Calculated properties

According to HSE06 hybrid DFT, the (110) facet of cubic BeCd3Te4 (No. 215) (CdBeTe2 termination above Te, from the bulk band edges) has an ionization potential of 5.82 eV.